Simulation summary

compound  case  method  remark  areal density of Sc(film)–Ti(electrode) contacts [per nm²]  shortest distance from a film scandium atom to an electrode titanium atom [angstrom]  interatomic distance averaged over Sc(film)···Ti(electrode) contacts [angstrom]  areal density of Al(film)–Ti(electrode) contacts [per nm²]  shortest distance from a film aluminum atom to an electrode titanium atom [angstrom]  interatomic distance averaged over Al(film)···Ti(electrode) contacts [angstrom]
TiN/Al0.67Sc0.33N/TiN stack in short circuit ((0001)-oriented wurtzite film, Ti-terminated (111) electrodes)  8 cation planes thick, ordered alloy with zigzag chains of the rarer cation, rock-salt TiN strained to fit the film, abrupt single-domain model, with 1/3 N removed for each outermost cation at its top interface, polarized toward the top interface, at the interface that the polarization points toward  r2SCAN+rVV10  not checked against measurements; the electrode is strained by up to 5.6%  21.7  2.75  3.64  21.7  2.91  2.93